Calculations on C22H23ClN2O3 [P1, No. 1] with r2SCAN+rVV10 yield a N 2p orbital occupancy per atom of 3.4, a band center ε_2p − E_VBM of occupied N states of -4.08 eV, a Cl 3p orbital occupancy per atom of 5.0 and a band center ε_3p − E_VBM of occupied Cl states of -3.47 eV.

Calculations on Cu12GaGe3 [P4/mmm] with r2SCAN meta-GGA yield a Ge 4s orbital occupancy per atom of 1.6, a band center ε_4s − EF of occupied Ge states of -9.11 eV, a Ge 4p orbital occupancy per atom of 3.4 and a band center ε_4p − EF of occupied Ge states of -4.29 eV.

Calculations on Pd6GeAs2 [P-62m] with r2SCAN meta-GGA yield an As 4s orbital occupancy per atom of 1.7, a band center ε_4s − EF of occupied As states of -11.89 eV, an As 4p orbital occupancy per atom of 3.5 and a band center ε_4p − EF of occupied As states of -4.75 eV.

With r2SCAN+rVV10, we obtain for Ba2Cu2NpSe5 [C2/m, No. 12] a Ba 5p orbital occupancy per atom of 6.0, a band center ε_5p − E_VBM of occupied Ba states of -12.97 eV, a Cu 3d orbital occupancy per atom of 9.7, a band center ε_3d − E_VBM of occupied Cu states of -2.03 eV, a Np 6d orbital occupancy per atom of 2.4 and a Np 5f orbital occupancy per atom of 4.0.

Calculations on CrSb2Te6Tl3 [C2/m, No. 12] with r2SCAN+rVV10 yield a Tl 6s orbital occupancy per atom of 1.9, a band center ε_6s − EF of occupied Tl states of -5.51 eV, a Tl 6p orbital occupancy per atom of 1.2, a Cr 3d orbital occupancy per atom of 4.8, a band center ε_3d − EF of occupied Cr states of -2.53 eV and a Sb 5s orbital occupancy per atom of 1.9.

With r2SCAN+rVV10, we obtain for Cm(NO3)(SO4)·3H2O [P21/m] a number of electrons in occupied 5f states per curium atom of 7.1, a centre of the filled Cm 5f band with respect to the valence band maximum of -0.42 eV, a S 3p orbital occupancy per atom of 1.2, a band center ε_3p − E_VBM of occupied S states of -6.34 eV, an O 2p orbital occupancy per atom of 4.8 and a band center ε_2p − E_VBM of occupied O states of -3.50 eV.

Calculations on AuC2SnV4 [P-6m2, No. 187] with r2SCAN meta-GGA yield a V 3d orbital occupancy per atom of 3.9, a band center ε_3d − EF of occupied V states of -2.57 eV, an Au 5d orbital occupancy per atom of 9.6, a band center ε_5d − EF of occupied Au states of -4.83 eV, a Sn 5s orbital occupancy per atom of 1.4 and a band center ε_5s − EF of occupied Sn states of -8.22 eV.

With r2SCAN meta-GGA, we obtain for AsPS2Zr2 [Imm2, No. 44] a Zr 4d orbital occupancy per atom of 2.8, an As 4s orbital occupancy per atom of 1.6, a band center ε_4s − EF of occupied As states of -10.79 eV, an As 4p orbital occupancy per atom of 3.5, a band center ε_4p − EF of occupied As states of -2.92 eV and a P 3p orbital occupancy per atom of 3.6.

With r2SCAN meta-GGA, we obtain for Ga2IrPdTi2 [P-6m2, No. 187] a Ga 4s orbital occupancy per atom of 1.2, a band center ε_4s − EF of occupied Ga states of -7.42 eV, a Ga 4p orbital occupancy per atom of 2.5 and a band center ε_4p − EF of occupied Ga states of -3.48 eV.

Calculations on Ca2Cu3AuSn4 [P-4m2] with r2SCAN meta-GGA yield a Sn 5p orbital occupancy per atom of 3.3 and a band center ε_5p − EF of occupied Sn states of -2.92 eV.

Calculations on RbTl2NpCl8 [P2/m] with r2SCAN+rVV10 yield a Rb 4p orbital occupancy per atom of 6.0, a band center ε_4p − EF of occupied Rb states of -9.43 eV, a Tl 6s orbital occupancy per atom of 1.8, a band center ε_6s − EF of occupied Tl states of -3.42 eV, a Tl 6p orbital occupancy per atom of 0.8 and a Np 6d orbital occupancy per atom of 2.1.

With r2SCAN meta-GGA, we obtain for CaYZn10 [Pmmm, No. 47] an Y 4d orbital occupancy per atom of 2.9, a band center ε_4d − EF of occupied Y states of -2.11 eV, a Zn 3d orbital occupancy per atom of 10 and a band center ε_3d − EF of occupied Zn states of -7.70 eV.

Calculations on Ag2Cl6HgPd [P-1, No. 2] with r2SCAN+rVV10 yield a Cl 3p orbital occupancy per atom of 5.5 and a band center ε_3p − E_VBM of occupied Cl states of -2.72 eV.

Calculations on C12H12CoN10O2 [Aea2, No. 41] with r2SCAN+rVV10 yield a N 2p orbital occupancy per atom of 3.2, a band center ε_2p − E_VBM of occupied N states of -4.67 eV, a H 1s orbital occupancy per atom of 0.6 and a band center ε_1s − E_VBM of occupied H states of -7.05 eV.

Calculations on Gd2Ti2O5Te2 [I4/mmm] with r2SCAN+rVV10 yield a Gd 5d orbital occupancy per atom of 1.7, a band center ε_5d − EF of occupied Gd states of -3.86 eV, a Gd 4f orbital occupancy per atom of 7.1, a band center ε_4f − EF of occupied Gd states of -4.78 eV, a Ti 3d orbital occupancy per atom of 2.0 and a band center ε_3d − EF of occupied Ti states of -5.91 eV.

Calculations on AgCl2F4Pd [P-1, No. 2] with r2SCAN meta-GGA yield an Ag 4d orbital occupancy per atom of 9.4, a band center ε_4d − EF of occupied Ag states of -2.80 eV, a Pd 4d orbital occupancy per atom of 7.8, a band center ε_4d − EF of occupied Pd states of -3.99 eV, a Cl 3p orbital occupancy per atom of 5.2 and a band center ε_3p − EF of occupied Cl states of -2.56 eV.